According to ωB97M-V/SMD//B3LYP-D4 with no outer waters, the monoanion [Zr(C3H2O4)2(OH)(H2O)2]⁻ in water solution (pentagonal bipyramidal, singlet, ligand bound by 4 carboxyl O; ligand, in any protonation state: malonate) has an intrinsic atomic orbital (IAO) charge of the Zr atom of 1.71 e, a mean intrinsic atomic orbital charge per malonate ligand of -1.33 e, an average intrinsic atomic orbital (IAO) charge per coordinated water molecule of 0.18 e, a partial charge on the hydroxide ligand from intrinsic atomic orbital analysis of -0.42 e and a q_IAO(most positive H) of 0.436 e.